First-principles data

monoclinic hafnia (space group P2_1/c, No. 14), complex of interstitial N and a Nb-for-Hf substitution, charge +1, spin 1/2, about C1 symmetry, nucleus: Nb with 7 O at 1.98 to 2.29 Å and 1 N at 2.09 Å, part of the defect, 2.09 Å from the atom with the most spin | r2SCAN on HSE06 geometries (remark: transition-metal guests' couplings missed their lab check; this charge is never the stable one; in a test radical the isotropic part was over 25% off the all-electron value) | isotropic ⁹³Nb hyperfine coupling a: -27.9 MHz | axial ⁹³Nb hyperfine coupling b (A∥ = a + 2b): 2.50 MHz